Computed values

Within DD-PBE0 on HSE06 geometries, C on Al's site next to F on O's site in alpha-Al2O3 [R-3c] (charge +1, spin 1/2, about C1 symmetry, nucleus: O with 1 C at 1.39 Å and 3 Al at 1.97 to 2.19 Å, 1.39 Å from the atom with the most spin) is found to have an isotropic ¹⁷O HFCC of -15.4 MHz, an anisotropic part b of the ¹⁷O hyperfine interaction (A∥ = a$_{iso}$ + 2b) of -13.9 MHz, a ¹⁷O C$_{Q}$ of -9.06 MHz and a N↑ − N↓ in the atom's Voronoi cell of 0.067 electrons.
Fluorine on the oxygen site complexed with gallium on the hafnium site (F$_{O}$–Ga$_{Hf}$) in ordered Hf$_{0.5}$Zr$_{0.5}$O$_{2}$ [Pc] (polar orthorhombic phase, Hf and Zr in alternate (001) planes, charge +1, spin 1/2, on the O site with 2 Hf and 1 Zr at a mean 2.11 Å, about C1 symmetry, nucleus: O with 1 Ga at 2.02 Å, 1 Zr at 2.37 Å and 1 Hf at 2.40 Å, with the most spin) was studied in PBEsol on HSE06 geometries (remark: a lower, rearranged state exists), where its isotropic ¹⁷O HFCC equals -27.7 MHz, its anisotropic part b of the ¹⁷O hyperfine interaction (A∥ = a$_{iso}$ + 2b) equals -91.6 MHz, its ¹⁷O C$_{Q}$ equals -8.14 MHz and its N↑ − N↓ in the atom's Voronoi cell equals 0.626 electrons.
Within r2SCAN on HSE06 geometries, sulfur on the oxygen site complexed with titanium on the hafnium site (S$_{O}$–Ti$_{Hf}$) in monoclinic hafnium oxide (charge +1, spin 1/2, on the O site with 3 Hf at a mean 2.08 Å, about C1 symmetry, nucleus: O with 2 Hf at 2.06 to 2.09 Å, 1 Ti at 2.19 Å and 1 S at 2.27 Å, 2.27 Å from the atom with the most spin) (remark: this charge is never the stable one; in a test radical the isotropic part was over 25% off the all-electron value) is found to have an isotropic ¹⁷O HFCC of -74.6 MHz and an anisotropic part b of the ¹⁷O hyperfine interaction (A∥ = a$_{iso}$ + 2b) of -50.0 MHz.
Platinum on the titanium site (Pt$_{Ti}$) in rutile (titanium dioxide) (charge +2, spin 1, about C1 symmetry, nucleus: O with 1 Pt at 1.96 Å and 2 Ti at 1.97 to 1.99 Å, 2.52 Å from the atom with the most spin, mean of 2 alike) was studied in HSE06, where its isotropic ¹⁷O HFCC equals -1.53 MHz, its anisotropic part b of the ¹⁷O hyperfine interaction (A∥ = a$_{iso}$ + 2b) equals -5.81 MHz, its ¹⁷O C$_{Q}$ equals -6.39 MHz, its EFG asymmetry parameter η equals 0.32, its N↑ − N↓ in the atom's Voronoi cell equals 0.053 electrons and its s contribution to the site's PAW-sphere spin magnetisation equals 0.001 electrons.
Within DD-PBE0 on HSE06 geometries, fluorine on the oxygen site complexed with hydrogen at an interstitial site (F$_{O}$–H$_{i}$) in hafnium silicate [I4$_{1}$/amd] (charge +1, spin 1/2, about C1 symmetry, nucleus: O with 1 Si at 1.60 Å and 2 Hf at 2.20 to 2.24 Å, 2.61 Å from the atom with the most spin) (remark: this charge is never the stable one) is found to have an isotropic ¹⁷O HFCC of -8.04 MHz, an anisotropic part b of the ¹⁷O hyperfine interaction (A∥ = a$_{iso}$ + 2b) of -3.81 MHz, a ¹⁷O C$_{Q}$ of 3.42 MHz and a N↑ − N↓ in the atom's Voronoi cell of 0.020 electrons.
Hafnium on the lanthanum site complexed with an oxygen vacancy (Hf$_{La}$–V$_{O}$) in hexagonal lanthanum oxide [P$\bar{3}$m1] (charge -3, spin 1, on the O site with 4 La at a mean 2.39 Å, about Cs symmetry, nucleus: O with 1 Hf at 2.04 Å and 4 La at 2.36 to 3.16 Å, 4.58 Å from the atom with the most spin, mean of 2 alike) was studied in r2SCAN on HSE06 geometries (remark: the ground state is unsure; in a test radical the isotropic part was over 25% off the all-electron value), where its isotropic ¹⁷O HFCC equals -2.04 MHz and its anisotropic part b of the ¹⁷O hyperfine interaction (A∥ = a$_{iso}$ + 2b) equals -1.32 MHz.
Within PBEsol on HSE06 geometries, zinc on the yttrium site (Zn$_{Y}$) in cubic yttrium oxide (charge +1, spin 1, on the Y site with 6 O at a mean 2.28 Å, about C2 symmetry, nucleus: O with 3 Y at 2.26 to 2.36 Å, with the most spin, mean of 2 alike) (remark: a lower, rearranged state exists) is found to have an isotropic ¹⁷O HFCC of -10.5 MHz, an anisotropic part b of the ¹⁷O hyperfine interaction (A∥ = a$_{iso}$ + 2b) of -42.5 MHz, a ¹⁷O C$_{Q}$ of -9.94 MHz and a N↑ − N↓ in the atom's Voronoi cell of 0.585 electrons.
Sulfur on the oxygen site (S$_{O}$) in monoclinic zirconia (charge +1, spin 1/2, on the O site with 3 Zr at a mean 2.09 Å, about C1 symmetry, nucleus: O with 4 Zr at 2.18 to 2.28 Å, 2.86 Å from the atom with the most spin) was studied in HSE06 (remark: this charge is never the stable one), where its isotropic ¹⁷O HFCC equals -17.0 MHz, its anisotropic part b of the ¹⁷O hyperfine interaction (A∥ = a$_{iso}$ + 2b) equals -7.15 MHz, its ¹⁷O C$_{Q}$ equals -0.66 MHz, its EFG asymmetry parameter η equals 0.26, its N↑ − N↓ in the atom's Voronoi cell equals 0.047 electrons and its s contribution to the site's PAW-sphere spin magnetisation equals 0.002 electrons.
Within r2SCAN on HSE06 geometries, Li on Ga's site next to interstitial H in beta-Ga2O3 [C2/m] (charge +1, spin 1, on the Ga site with 4 O at a mean 1.84 Å, about Cs symmetry, nucleus: O with 3 Ga at 1.85 to 2.01 Å, 2.44 Å from the atom with the most spin, mean of 2 alike) (remark: in a test radical the isotropic part was over 25% off the all-electron value) is found to have an isotropic ¹⁷O HFCC of -23.8 MHz and an anisotropic part b of the ¹⁷O hyperfine interaction (A∥ = a$_{iso}$ + 2b) of -16.3 MHz.
Within HSE06, copper on the zinc site complexed with nitrogen on the oxygen site (Cu$_{Zn}$–N$_{O}$) in zincite (zinc oxide) (charge -1, spin 1/2, about C3v symmetry, nucleus: O with 3 Zn at 1.95 Å and 1 Cu at 2.04 Å, 2.04 Å from the atom with the most spin, mean of 3 alike) is found to have an isotropic ¹⁷O HFCC of -10.8 MHz, an anisotropic part b of the ¹⁷O hyperfine interaction (A∥ = a$_{iso}$ + 2b) of -4.91 MHz, a ¹⁷O C$_{Q}$ of 0.95 MHz, an EFG asymmetry parameter η of 0.41, a N↑ − N↓ in the atom's Voronoi cell of 0.025 electrons and a s contribution to the site's PAW-sphere spin magnetisation of 0.001 electrons.
Technetium on the magnesium site (Tc$_{Mg}$) in magnesium oxide [Fm$\bar{3}$m] (charge +1, spin 1, about D4h symmetry, nucleus: O with 1 Tc at 2.12 Å and 5 Mg at 2.12 Å, 2.12 Å from the atom with the most spin, mean of 4 alike) was studied in r2SCAN on HSE06 geometries (remark: in a test radical the isotropic part was over 25% off the all-electron value), where its isotropic ¹⁷O HFCC equals -2.14 MHz and its anisotropic part b of the ¹⁷O hyperfine interaction (A∥ = a$_{iso}$ + 2b) equals -3.23 MHz.
Within r2SCAN on HSE06 geometries, gallium on the silicon site complexed with germanium on the silicon site (Ga$_{Si}$–Ge$_{Si}$) in alpha-quartz silica [P3$_{2}$21] (charge +1, spin 1, about C1 symmetry, nucleus: O with 1 Ge at 1.83 Å and 1 Ga at 1.95 Å, with the most spin) (remark: in a test radical the isotropic part was over 25% off the all-electron value) is found to have an isotropic ¹⁷O HFCC of -42.9 MHz and an anisotropic part b of the ¹⁷O hyperfine interaction (A∥ = a$_{iso}$ + 2b) of -56.8 MHz.
Within DD-PBE0 on HSE06 geometries, gallium on the germanium site complexed with silicon on the germanium site (Ga$_{Ge}$–Si$_{Ge}$) in rutile germanium dioxide (charge 0, spin 1/2, about Cs symmetry, nucleus: O with 1 Si at 1.84 Å, 1 Ge at 2.05 Å and 1 Ga at 2.08 Å, with the most spin) is found to have an isotropic ¹⁷O HFCC of -55.5 MHz, an anisotropic part b of the ¹⁷O hyperfine interaction (A∥ = a$_{iso}$ + 2b) of -121 MHz, a ¹⁷O C$_{Q}$ of -11.1 MHz and a N↑ − N↓ in the atom's Voronoi cell of 0.786 electrons.
Within DD-PBE0 on HSE06 geometries, an oxygen divacancy (V$_{O}$–V$_{O}$) in zircon (ZrSiO$_{4}$) (charge -1, spin 1/2, about C2 symmetry, nucleus: O with 1 Si at 1.63 Å and 2 Zr at 2.14 to 2.27 Å, 4.03 Å from the atom with the most spin, mean of 2 alike) (remark: this charge is never the stable one) is found to have an isotropic ¹⁷O HFCC of -1.99 MHz, an anisotropic part b of the ¹⁷O hyperfine interaction (A∥ = a$_{iso}$ + 2b) of -0.35 MHz and a N↑ − N↓ in the atom's Voronoi cell of 0.004 electrons.
Within HSE06, gallium on the indium site complexed with zinc on the indium site (Ga$_{In}$–Zn$_{In}$) in cubic indium oxide (charge 0, spin 1/2, on the In site with 6 O at a mean 2.18 Å and the In site with 6 O at a mean 2.19 Å, about C1 symmetry, nucleus: O with 4 In at 2.13 to 2.27 Å, 2.71 Å from the atom with the most spin) (remark: a lower, rearranged state exists) is found to have an isotropic ¹⁷O HFCC of -8.37 MHz, an anisotropic part b of the ¹⁷O hyperfine interaction (A∥ = a$_{iso}$ + 2b) of -10.5 MHz, a ¹⁷O C$_{Q}$ of -1.28 MHz, an EFG asymmetry parameter η of 0.70, a N↑ − N↓ in the atom's Voronoi cell of 0.057 electrons and a s contribution to the site's PAW-sphere spin magnetisation of 0.002 electrons.